First-principles data

Q: What does r²SCAN give for a Ga atom (with a share of the trapped electrons; neighbours O at 1.84, 1.88 and 1.91 Å; nearest metal In at 2.62 Å; 2.62 Å from the defect) at an O vacancy holding one H (charge -1; as H on metal; the missing O was bonded to 3 Ga; nearest metals Ga at 1.8 Å, Ga at 1.8 Å, Ga at 2.6 Å, Ga at 3.4 Å and Ga at 3.5 Å) in amorphous indium-gallium oxide (1:5 In:Ga) (remark: such values missed their lab check; a learned potential made the glass; metals trap two of the electrons, and in HSE06 such forms are almost never as stable as charge +1; includes a lasting rearrangement of the glass; the sign means little, as η is near 1)?
A: The C_Q(⁷¹Ga) is 15.0 MHz and the asymmetry parameter η of the electric field gradient tensor is 0.94.

Task: estimate the HSE06 on r²SCAN geometries result for a Ga atom (bonded to 4 O at 1.78 to 1.89 Å) in amorphous gallium-zinc oxide (5:1 Ga:Zn) (sample 5, generated by quenching, no defect introduced) (remark: such values missed their lab check; a learned potential made the glass).
Answer: C_Q(⁷¹Ga) -23.4 MHz